Computed values

- cubic ruthenium monosilicide (RuSi) (Pm-3m, no. 221), Ta diffusion by exchange with a vacancy, Si-substitutional, in a pair with V_Si, rich limits at Δμi = 0 or zero vacancy formation energy, whichever is reached first, without other compounds: DFT-r2SCAN (remark: this method missed its lab check; may not be converged with the cell's size; diffusion in real samples may be far faster) Ea for diffusion, equilibrium cv, Ru-rich 4.33 eV, Ea for diffusion, equilibrium cv, Si-rich 4.60 eV
- orthorhombic titanium disilicide (TiSi2) (Fddd, no. 70), Cd diffusion by exchange with a vacancy, Si sublattice, paired with V_Si, lattice parameters a < b < c, rich limits at the elemental references or the onset of spontaneous vacancy formation, other compounds not considered: RPBE on r2SCAN geometries (remark: the same calculation in r2SCAN missed its lab check; diffusion in real samples may be far faster) Ea for diffusion, equilibrium cv, Ti-rich 2.02 eV, Ea for diffusion, equilibrium cv, Si-rich 2.79 eV